HSE06 on r2SCAN+rVV10 geometries gives an α-In$_{2}$Se$_{3}$-like Ga$_{2}$Se$_{3}$ homobilayer in AcBbA BcCaB registry (bottom layer tetrahedral side up, top layer tetrahedral side down) (stacking written from the bottom layer up, anion sites capitalized) (remark: not checked against measurements) a VBM energy at 0.32 of the Γ→M path referenced to the vacuum level above of -6.627 eV, a layer 1 character of the valence-band maximum (bottom layer = 1) of 3 %, a layer 2 character of the valence-band maximum (bottom layer = 1) of 97 %, an E$_{C}$(Γ) − E$_{vac}$,top of -4.970 eV, a projected weight of the lowest-energy conduction band state on layer 1 from the bottom of 50 % and a projected weight of the lowest-energy conduction band state on layer 2 from the bottom of 50 %.
optB86b-vdW gives a stack of α-In2Se3-type In2S3 (fourfold side down), α-In2Se3-type In2S3 (fourfold side up) and α-In2Se3-type In2S3 (fourfold side down) (bottom to top) in AbBcA BaCcB CaAbC stacking (stacking written from the bottom layer up, anion sites capitalized) (remark: not checked against measurements) a VBM energy with the top-side vacuum level set to zero of -7.041 eV and a conduction band minimum relative to the top vacuum level of -6.235 eV.
HSE06 on r2SCAN+rVV10 geometries gives a parallel bilayer of InSe in AbbA BccB stacking (sites lettered from the bottom, anions in capitals) (remark: not checked against measurements) a valence band maximum with respect to the top-side vacuum level, at 0.15 of the Γ→K distance of -6.158 eV, a layer 1 character of the valence-band maximum (bottom layer = 1) of 50 %, a layer 2 character of the valence-band maximum (bottom layer = 1) of 50 %, an E$_{C}$(Γ) − E$_{vac}$,top of -4.288 eV, a projected weight of the lowest-energy conduction band state on layer 1 from the bottom of 48 % and a projected weight of the lowest-energy conduction band state on layer 2 from the bottom of 52 %.
r2SCAN+rVV10 gives a 5-layer stack of WS2 in AbA BcB AbA BcB CaC stacking (sites lettered from the bottom, anions in capitals) (remark: not checked against measurements) a VB edge position at Γ relative to E$_{vac}$ on the upper side of -5.390 eV, a layer 1 character of the valence-band maximum (bottom layer = 1) of 4 %, a layer 2 character of the valence-band maximum (bottom layer = 1) of 22 %, a layer 3 character of the valence-band maximum (bottom layer = 1) of 33 %, a layer 4 character of the valence-band maximum (bottom layer = 1) of 31 % and a layer 5 character of the valence-band maximum (bottom layer = 1) of 10 %.
HSE06 on r2SCAN+rVV10 geometries predicts that AbA/BcB/AbA/BaB/AbA-stacked 5-layer MoS$_{2}$ (stacking written from the bottom layer up, anion sites capitalized) (remark: not checked against measurements) has a VB edge position at Γ relative to E$_{vac}$ on the upper side of -5.743 eV, a layer 1 character of the valence-band maximum (bottom layer = 1) of 9 %, a layer 2 character of the valence-band maximum (bottom layer = 1) of 38 %, a layer 3 character of the valence-band maximum (bottom layer = 1) of 35 %, a layer 4 character of the valence-band maximum (bottom layer = 1) of 15 % and a layer 5 character of the valence-band maximum (bottom layer = 1) of 3 %.
r2SCAN+rVV10 gives bilayer HfS$_{2}$ (antiparallel, AbC AcB stacking) (4 GPa out-of-plane compression, bottom-to-top site notation, anions capitalized) (remark: not checked against measurements) a VB edge position at Γ relative to E$_{vac}$ on the upper side of -6.674 eV, a layer 1 character of the valence-band maximum (bottom layer = 1) of 56 %, a layer 2 character of the valence-band maximum (bottom layer = 1) of 44 %, an E$_{CBM}$(M) − E$_{vac}$ (top side) of -5.111 eV, a projected weight of the lowest-energy conduction band state on layer 1 from the bottom of 42 % and a projected weight of the lowest-energy conduction band state on layer 2 from the bottom of 58 %.
DFT-LDA gives an α-In2Se3-type monolayer of Ga2S3 (at +1% biaxial strain, relaxed from a polar start, fourfold metal below and sixfold above) (remark: not checked against measurements) a VBM energy with the top-side vacuum level set to zero of -6.996 eV and a conduction band minimum relative to the top vacuum level of -5.334 eV.
HSE06 on r2SCAN+rVV10 geometries predicts that an antiparallel bilayer of H-MoTe2 in AbA CbC stacking (stacking written from the bottom layer up, anion sites capitalized) (remark: not checked against measurements) has a VB edge position at K relative to E$_{vac}$ on the upper side of -5.206 eV, a layer 1 character of the valence-band maximum (bottom layer = 1) of 50 %, a layer 2 character of the valence-band maximum (bottom layer = 1) of 50 %, an E$_{C}$(K) − E$_{vac}$,top of -3.702 eV, a projected weight of the lowest-energy conduction band state on layer 1 from the bottom of 50 % and a projected weight of the lowest-energy conduction band state on layer 2 from the bottom of 50 %.
rev-vdW-DF2 predicts that a 4-layer stack of MoSe2 in AbA BcB AbA BaB stacking (sites lettered from the bottom, anions in capitals) (remark: not checked against measurements) has a VBM energy with the top-side vacuum level set to zero of -5.213 eV and a conduction band minimum relative to the top vacuum level of -4.282 eV.
DFT-LDA predicts that a 5-layer stack of BN in Ab Ba Ac Ca Ac stacking (stacking written from the bottom layer up, anion sites capitalized) (remark: not checked against measurements) has a VBM energy with the top-side vacuum level set to zero of -5.983 eV and a conduction band minimum relative to the top vacuum level of -2.025 eV.
optB86b-vdW gives the ZrSe$_{2}$/Ga$_{2}$Se$_{3}$ heterobilayer with polar α-In$_{2}$Se$_{3}$-type Ga$_{2}$Se$_{3}$ (1x1 on 1x1, misfit strain in the polar layer, its P away from ZrSe$_{2}$, 6-coordinate side at the interface) (remark: not checked against measurements) a VBM energy with the top-side vacuum level set to zero of -5.719 eV and a conduction band minimum relative to the top vacuum level of -5.353 eV.
rev-vdW-DF2 with spin-orbit coupling gives a parallel bilayer of ZrSe2 on GaSe in AbbA CaB stacking (sites lettered from the bottom, anions in capitals, strained to a common lattice) (remark: not checked against measurements) a VB edge position at Γ relative to E$_{vac}$ on the upper side of -5.606 eV, a layer 1 character of the valence-band maximum (bottom layer = 1) of 0.00 %, a layer 2 character of the valence-band maximum (bottom layer = 1) of 100 %, an E$_{CBM}$(M) − E$_{vac}$ (top side) of -5.344 eV, a projected weight of the lowest-energy conduction band state on layer 1 from the bottom of 1 % and a projected weight of the lowest-energy conduction band state on layer 2 from the bottom of 99 %.
DFT-LDA predicts that the polar AbA BcB configuration of parallel bilayer WSe$_{2}$ (-1% equibiaxial strain, bottom-up stacking notation, uppercase anions) (remark: not checked against measurements) has a VBM energy with the top-side vacuum level set to zero of -5.328 eV and a conduction band minimum relative to the top vacuum level of -3.977 eV.
rev-vdW-DF2 predicts that an antiparallel bilayer of GaSe in AbbA BaaB stacking (stacking written from the bottom layer up, anion sites capitalized) (remark: not checked against measurements) has a VBM energy with the top-side vacuum level set to zero of -5.685 eV and a conduction band minimum relative to the top vacuum level of -4.295 eV.
rev-vdW-DF2 predicts that a bilayer of MoSSe (S-Mo-Se from the bottom) on MoSSe (Se-Mo-S from the bottom) in AbA CbC stacking (stacking written from the bottom layer up, anion sites capitalized) (remark: not checked against measurements) has a VBM energy with the top-side vacuum level set to zero of -4.852 eV and a conduction band minimum relative to the top vacuum level of -3.920 eV.
DFT-LDA gives a stack of MoSe2, WSe2 and WSe2 (bottom to top) in AbA BcB AbA stacking (atomic planes listed from the bottom, A/B/C for anions, layers strained to share one in-plane unit cell) (remark: not checked against measurements) a VBM energy with the top-side vacuum level set to zero of -5.082 eV and a conduction band minimum relative to the top vacuum level of -4.074 eV.
optB86b-vdW predicts that 1L CdBr$_{2}$ on 1L InSe in parallel orientation with AbbA BcA registry (atomic planes listed from the bottom, A/B/C for anions, layers strained to share one in-plane unit cell) (remark: not checked against measurements) has a VBM energy with the top-side vacuum level set to zero of -6.070 eV and a conduction band minimum relative to the top vacuum level of -4.563 eV.
r²SCAN gives a monolayer of NbOCl$_{2}$ isostructural with NbOI$_{2}$ (at +4% strain along the metal-oxygen chain axis with the other axis held, relaxed from a polar start) (remark: not checked against measurements) a VBM energy with the top-side vacuum level set to zero of -6.220 eV and a conduction band minimum relative to the top vacuum level of -4.743 eV.
HSE06 on r2SCAN+rVV10 geometries predicts that a monolayer of SnTe isostructural with SnS (with -1% biaxial strain applied, after relaxing an initially polar structure) (remark: not checked against measurements) has a valence band maximum relative to the vacuum above (at 0.80 of the way from Γ to X) of -4.141 eV and a CB edge position (0.83 of the way from the zone centre to Y) vs. top vacuum level of -3.229 eV.
optB86b-vdW predicts that an antiparallel bilayer of boron phosphide on WS2 in AbA Ba stacking (sites lettered from the bottom, anions in capitals, strained to a common lattice) (remark: not checked against measurements) has a VBM energy with the top-side vacuum level set to zero of -5.275 eV and a conduction band minimum relative to the top vacuum level of -4.329 eV.
GGA-PBEsol gives ML SnS (SnS structure) (-2% zigzag strain, transverse lattice parameter fixed, optimized from a polar starting geometry) (remark: not checked against measurements) a VBM energy with the top-side vacuum level set to zero of -4.389 eV and a conduction band minimum relative to the top vacuum level of -3.234 eV.
rev-vdW-DF2 with spin-orbit coupling gives an AbC AcB-stacked antiparallel heterobilayer of PtSe$_{2}$ on ZrS$_{2}$ (atomic planes listed from the bottom, A/B/C for anions, layers strained to share one in-plane unit cell) (remark: not checked against measurements) a VB edge position at Γ relative to E$_{vac}$ on the upper side of -5.614 eV, a layer 1 character of the valence-band maximum (bottom layer = 1) of 0.00 %, a layer 2 character of the valence-band maximum (bottom layer = 1) of 100 %, an E$_{CBM}$(M) − E$_{vac}$ (top side) of -5.429 eV, a projected weight of the lowest-energy conduction band state on layer 1 from the bottom of 99 % and a projected weight of the lowest-energy conduction band state on layer 2 from the bottom of 1 %.
DFT-LDA predicts that the AbbA BaC structure of the antiparallel (AP) bilayer with SnS$_{2}$ above GaS (atomic planes listed from the bottom, A/B/C for anions, layers strained to share one in-plane unit cell) (remark: not checked against measurements) has a VBM energy with the top-side vacuum level set to zero of -6.284 eV and a conduction band minimum relative to the top vacuum level of -5.378 eV.
rev-vdW-DF2 predicts that a bilayer of PtSSe (S-Pt-Se from the bottom) on H-MoTe2 in AbA CbA stacking (atomic planes listed from the bottom, A/B/C for anions, layers strained to share one in-plane unit cell) (remark: not checked against measurements) has a VBM energy with the top-side vacuum level set to zero of -4.861 eV and a conduction band minimum relative to the top vacuum level of -4.333 eV.